ordered Mg₀.₂₅Zn₀.₇₅Se [No. 215] / derived from HSE06, and from the study of doping limits (r²SCAN+rVV10, against HSE06's band edges) / width of the Fermi-level window between the doping limits 2.92 eV
Ca₄ZnFe₃Si₈O₂₄ [No. 3] / r²SCAN+U / mean atomic volume 11.3 Å^3/atom
Cs15RbTa8I48 [F-43m] / r²SCAN+rVV10 / calculated band gap 0.23 eV
RbCuO₂ [No. 63] / r²SCAN+U / modulus of rigidity 16 GPa / tensile modulus 42 GPa